Compound & Symmetry & System & Functional & Remark & E$_{form}$ [eV] \\
\hline
intermetallic PdCu$_{3}$ & P6$_{3}$/mmc, #194 & N$_\text{i}$[0], palladium-rich, 24 atoms/cell & LDA & doubtful: it includes the strain energy of another functional's geometry & 0.63 \\
Pt$_{3}$S$_{2}$Se$_{2}$Te$_{2}$ & P3m1, #156 & Vac$_\text{S}$[0] (site 1 of 2), 36-atom supercell, referenced to the pure elements & MACE-MPA-0 (machine-learned potential) & doubtful: it includes the strain energy of another functional's geometry & 1.01 \\
W3MoSeTe7 & P3m1 & neutral W vacancy (site 2 of 3), 36-atom cell, from the pure elements & r2SCAN+rVV10 & - & 3.14 \\
barium vanadium oxide Ba$_{2}$V$_{5}$O$_{9}$ & P4/mmm, #123 & Ba$_\text{V}$[0] (6-fold site), 32-atom supercell, referenced to the pure elements & r2SCAN & - & 7.01 \\
intermetallic MgPtAu$_{6}$ & C2/m, #12 & Au$_\text{Pt}$[0], 32-atom supercell, referenced to the pure elements & GAM & - & 0.16 \\
ordered Ag$_{3}$In$_{0.5}$Al$_{0.5}$ & R$\bar{3}$, #148 & In$_\text{i}$[0], 32-atom supercell, referenced to the pure elements & TM & doubtful: it includes the strain energy of another functional's geometry & -0.39 \\
barium calcium manganese oxide BaCaMn$_{2}$O$_{5}$ & P4/mmm, #123 & Ca$_\text{Mn}$[0], 36-atom supercell, referenced to the pure elements & HSE06 & not the ground state; doubtful: it includes the strain energy of another functional's geometry & -0.38 \\
potassium barium bismuth oxide KBa$_{2}$BiO & P4/mmm, #123 & Vac$_\text{K}$[0], 40-atom supercell, referenced to the pure elements & r2SCAN & - & 1.62 \\
Ge$_{2}$Ni$_{3}$Pd$_{3}$Si & P31m, #157 & N$_\text{i}$[0], 27-atom supercell, referenced to the pure elements & HSE06 & doubtful: it includes the strain energy of another functional's geometry & 3.84 \\
RhPdNiAl & F-43m & neutral Ni-on-Pd antisite, 32-atom cell, from the pure elements & LDA & doubtful & 0.47 \\
Li7NbO6 & R3 & neutral Li vacancy (site 2 of 3), 28-atom cell, from the pure elements & LDA & doubtful: it includes the strain energy of another functional's geometry & 4.24 \\
intermetallic Y$_{3}$Ru$_{2}$Ni & P4/mmm, #123 & Ru$_\text{Y}$[0] (8-fold site), 24-atom supercell, referenced to the pure elements & r2SCAN+rVV10 & doubtful: a label or description may not fit the structure that was computed & 2.18 \\
ordered Ga$_{0.75}$Al$_{0.25}$P$_{0.75}$Sb$_{0.25}$ & Pmm2, #25 & P$_\text{i}$[0], 32-atom supercell, referenced to the pure elements & PBEsol & - & 2.71 \\
calcium platinum antimonide Ca$_{2}$Pt$_{3}$Sb & R$\bar{3}$m, #166 & Sb$_\text{Pt}$[0], 24-atom supercell, referenced to the pure elements & PET-OMat-S (machine-learned potential) & - & 1.56 \\
Ta2O5 & Cmmm & neutral Ta vacancy, 28-atom cell, Ta-rich & r2SCAN & - & 14.55 \\
titanium iron silicide TiFeSi & Pnma, #62 & Vac$_\text{Fe}$[0], 24-atom supercell, referenced to the pure elements & PBEsol & - & 2.16 \\